PdNi5Al6 (#12) by GGA-PBEsol → unit cell dimension a 8.214 Å, unit-cell parameter b 5.781 Å, c lattice constant 6.471 Å, crystallographic density Dx 6.394 g cm⁻³, average distance from each atom to its closest neighbor 2.481 Å, conventional unit-cell parameter β 108.3 deg
Zr5CoSb9 (#85) by GGA-PBE → largest atomic spin magnetic moment 0.000 μB
ZnMg2N2 (P-3m1) by HSE → theoretical VBM–CBM gap 1.67 eV
Sc2Ta2Al3GaSi4 (#5) by GGA-PBEsol → DOS near EF (about ±0.4 eV) 0.655 states/eV per atom
pyrite-type silicon diarsenide (#205) by GGA-PBEsol → DOS near EF (about ±0.4 eV) 0.189 states/eV per atom
ordered ZnS0.75Te0.25 (#8) by PBE0 → theoretical minimum vertical band gap 2.598 eV
In4PAsSb2 (#156) by GGA-PBEsol → average volume per atom 30.3 Å³ per atom
SrPbTi2O6 (P4/mmm), +2.25% biaxial strain in the (001) plane by GGA-PBEsol (remark: doubtful) → effective mass of electrons 0.64 m₀
delafossite AgAlO2 (R-3m), -3.6% uniaxial strain along [0001], other dimensions held by GGA-PBE → theoretical minimum vertical band gap 2.840 eV
ZrTa4C5 (#12) by GGA-PBE → formation energy per atom -0.72 eV/atom
ordered NiSi0.5Ge0.5 (#26), -0.75% uniaxial strain along [010] by MACE-MPA-0 (machine-learned potential) → average volume per atom 12.8 Å³ per atom
In2AlN3 (#156), -1% biaxial strain in the (0001) plane by GGA-PBE → theoretical VBM–CBM gap 0.27 eV